Ba1 Hf1 O6 Ru1 (P312) was studied in DFT (r2SCAN), where its Pugh's ratio B/G equals 3.14, its longitudinal wave velocity equals 4.55 km/s, its sound velocity vT (shear mode) equals 2.15 km/s, its mean sound velocity vm equals 2.42 km/s, its Debye temperature θD equals 288 K and its glass limit of κ_lat equals 0.79 W m-1 K-1.

Within DFT (r2SCAN), Nb1 Pt8 (I4/mmm) (remark: metallic, and in good metals electrons carry most of the heat) is found to have a Pugh's ratio B/G of 3.06, a longitudinal wave velocity of 4.43 km/s, a sound velocity vT (shear mode) of 2.11 km/s, a mean sound velocity vm of 2.38 km/s, a Debye temperature θD of 284 K and a glass limit of κ_lat of 0.78 W m-1 K-1.

LaMg6In2 (P4/mmm) was studied in DFT (r2SCAN) (remark: metallic, and in good metals electrons carry most of the heat), where its Pugh's ratio B/G equals 1.69, its longitudinal wave velocity equals 4.62 km/s, its sound velocity vT (shear mode) equals 2.66 km/s, its mean sound velocity vm equals 2.95 km/s, its Debye temperature θD equals 301 K and its glass limit of κ_lat equals 0.65 W m-1 K-1.

descloizite (PbZnVO4(OH)) was studied in DFT (r2SCAN), where its Pugh's ratio B/G equals 2.29, its longitudinal wave velocity equals 4.70 km/s, its sound velocity vT (shear mode) equals 2.47 km/s, its mean sound velocity vm equals 2.76 km/s, its Debye temperature θD equals 359 K and its glass limit of κ_lat equals 1.0 W m-1 K-1.

Al1 Ga9 In2 (P4/mmm) was studied in DFT (r2SCAN) (remark: metallic, and in good metals electrons carry most of the heat), where its Pugh's ratio B/G equals 4.50, its longitudinal wave velocity equals 3.31 km/s, its sound velocity vT (shear mode) equals 1.37 km/s, its mean sound velocity vm equals 1.55 km/s, its Debye temperature θD equals 171 K and its glass limit of κ_lat equals 0.46 W m-1 K-1.

Within DFT (r2SCAN), Ga1 In9 Mg2 (P4/mmm) (remark: metallic, and in good metals electrons carry most of the heat) is found to have a Pugh's ratio B/G of 6.47, a longitudinal wave velocity of 2.87 km/s, a sound velocity vT (shear mode) of 1.03 km/s, a mean sound velocity vm of 1.17 km/s, a Debye temperature θD of 120 K and a glass limit of κ_lat of 0.33 W m-1 K-1.

Ca2Pt3AuZn4 (P-4m2) was studied in DFT (r2SCAN) (remark: metallic, and in good metals electrons carry most of the heat), where its Pugh's ratio B/G equals 4.03, its longitudinal wave velocity equals 3.71 km/s, its sound velocity vT (shear mode) equals 1.60 km/s, its mean sound velocity vm equals 1.81 km/s, its Debye temperature θD equals 204 K and its glass limit of κ_lat equals 0.55 W m-1 K-1.

Al1 Pt9 Ti2 (P4/mmm) was studied in DFT (r2SCAN) (remark: metallic, and in good metals electrons carry most of the heat), where its Pugh's ratio B/G equals 2.34, its longitudinal wave velocity equals 4.79 km/s, its sound velocity vT (shear mode) equals 2.50 km/s, its mean sound velocity vm equals 2.80 km/s, its Debye temperature θD equals 338 K and its glass limit of κ_lat equals 0.90 W m-1 K-1.

Within DFT (r2SCAN), Ca2Cu3Zn4Al (P-4m2) (remark: metallic, and in good metals electrons carry most of the heat) is found to have a Pugh's ratio B/G of 4.29, a longitudinal wave velocity of 4.07 km/s, a sound velocity vT (shear mode) of 1.72 km/s, a mean sound velocity vm of 1.94 km/s, a Debye temperature θD of 222 K and a glass limit of κ_lat of 0.61 W m-1 K-1.

Bi1 In1 Sn2 (P4/mmm) was studied in r2SCAN+rVV10 (remark: metallic, and in good metals electrons carry most of the heat), where its Pugh's ratio B/G equals 4.80, its longitudinal wave velocity equals 2.76 km/s, its sound velocity vT (shear mode) equals 1.11 km/s, its mean sound velocity vm equals 1.26 km/s, its Debye temperature θD equals 124 K and its glass limit of κ_lat equals 0.30 W m-1 K-1.

Within DFT (r2SCAN), Ba1 Cu2 P2 S6 (P-1) is found to have a Pugh's ratio B/G of 2.24, a longitudinal wave velocity of 4.23 km/s, a sound velocity vT (shear mode) of 2.24 km/s, a mean sound velocity vm of 2.50 km/s, a Debye temperature θD of 260 K and a glass limit of κ_lat of 0.59 W m-1 K-1.

Within DFT (r2SCAN), Ba1 Sr4 Zn5 (P4/mmm) (remark: metallic, and in good metals electrons carry most of the heat) is found to have a Pugh's ratio B/G of 1.47, a longitudinal wave velocity of 3.39 km/s, a sound velocity vT (shear mode) of 2.02 km/s, a mean sound velocity vm of 2.24 km/s, a Debye temperature θD of 214 K and a glass limit of κ_lat of 0.43 W m-1 K-1.

Within DFT (r2SCAN), Ga2 Mg1 Sr2 (C2/m) (remark: metallic, and in good metals electrons carry most of the heat) is found to have a Pugh's ratio B/G of 1.96, a longitudinal wave velocity of 3.73 km/s, a sound velocity vT (shear mode) of 2.05 km/s, a mean sound velocity vm of 2.29 km/s, a Debye temperature θD of 223 K and a glass limit of κ_lat of 0.46 W m-1 K-1.

Within r2SCAN+rVV10, Ba1 Cu1 Er1 Se3 (Cmcm) is found to have a Pugh's ratio B/G of 1.79, a longitudinal wave velocity of 3.79 km/s, a sound velocity vT (shear mode) of 2.15 km/s, a mean sound velocity vm of 2.39 km/s, a Debye temperature θD of 243 K and a glass limit of κ_lat of 0.53 W m-1 K-1.

W3MnIr4 (I4/mmm) was studied in DFT (r2SCAN) (remark: metallic, and in good metals electrons carry most of the heat), where its Pugh's ratio B/G equals 1.82, its longitudinal wave velocity equals 5.31 km/s, its sound velocity vT (shear mode) equals 2.99 km/s, its mean sound velocity vm equals 3.33 km/s, its Debye temperature θD equals 406 K and its glass limit of κ_lat equals 1.1 W m-1 K-1.

Within DFT (r2SCAN), NaCd4P3 (R-3m) is found to have a Pugh's ratio B/G of 1.87, a longitudinal wave velocity of 3.93 km/s, a sound velocity vT (shear mode) of 2.19 km/s, a mean sound velocity vm of 2.44 km/s, a Debye temperature θD of 256 K and a glass limit of κ_lat of 0.58 W m-1 K-1.

Sc3 Se6 Y1 (P2_1/m) was studied in DFT (r2SCAN), where its Pugh's ratio B/G equals 1.89, its longitudinal wave velocity equals 4.58 km/s, its sound velocity vT (shear mode) equals 2.55 km/s, its mean sound velocity vm equals 2.84 km/s, its Debye temperature θD equals 294 K and its glass limit of κ_lat equals 0.65 W m-1 K-1.

Within DFT (r2SCAN), Ga1 Ru4 V3 (Pmmm) (remark: metallic, and in good metals electrons carry most of the heat) is found to have a Pugh's ratio B/G of 2.20, a longitudinal wave velocity of 6.43 km/s, a sound velocity vT (shear mode) of 3.42 km/s, a mean sound velocity vm of 3.82 km/s, a Debye temperature θD of 480 K and a glass limit of κ_lat of 1.3 W m-1 K-1.

In6 Mg2 Sr1 (Immm) was studied in DFT (r2SCAN) (remark: metallic, and in good metals electrons carry most of the heat), where its Pugh's ratio B/G equals 2.34, its longitudinal wave velocity equals 3.43 km/s, its sound velocity vT (shear mode) equals 1.79 km/s, its mean sound velocity vm equals 2.00 km/s, its Debye temperature θD equals 197 K and its glass limit of κ_lat equals 0.43 W m-1 K-1.

Fe1 Ga3 La4 O12 (P-1) was studied in r2SCAN+U, where its Pugh's ratio B/G equals 2.03, its longitudinal wave velocity equals 6.48 km/s, its sound velocity vT (shear mode) equals 3.53 km/s, its mean sound velocity vm equals 3.94 km/s, its Debye temperature θD equals 513 K and its glass limit of κ_lat equals 1.4 W m-1 K-1.

wadeite-type K2Si4O9 was studied in DFT (r2SCAN), where its Pugh's ratio B/G equals 1.56, its longitudinal wave velocity equals 7.80 km/s, its sound velocity vT (shear mode) equals 4.58 km/s, its mean sound velocity vm equals 5.08 km/s, its Debye temperature θD equals 660 K and its glass limit of κ_lat equals 1.8 W m-1 K-1.

Within DFT (r2SCAN), Au2 Ba1 Ca3 (C2/m) (remark: metallic, and in good metals electrons carry most of the heat) is found to have a Pugh's ratio B/G of 2.32, a longitudinal wave velocity of 2.61 km/s, a sound velocity vT (shear mode) of 1.37 km/s, a mean sound velocity vm of 1.53 km/s, a Debye temperature θD of 141 K and a glass limit of κ_lat of 0.28 W m-1 K-1.

Bi2 Hf1 Pd9 (P4/mmm) was studied in DFT (r2SCAN) (remark: metallic, and in good metals electrons carry most of the heat), where its Pugh's ratio B/G equals 3.61, its longitudinal wave velocity equals 4.01 km/s, its sound velocity vT (shear mode) equals 1.80 km/s, its mean sound velocity vm equals 2.03 km/s, its Debye temperature θD equals 236 K and its glass limit of κ_lat equals 0.65 W m-1 K-1.

Ce1 Cs1 Se4 Si1 (P2_12_12_1) was studied in r2SCAN+rVV10, where its Pugh's ratio B/G equals 1.85, its longitudinal wave velocity equals 2.81 km/s, its sound velocity vT (shear mode) equals 1.58 km/s, its mean sound velocity vm equals 1.76 km/s, its Debye temperature θD equals 167 K and its glass limit of κ_lat equals 0.34 W m-1 K-1.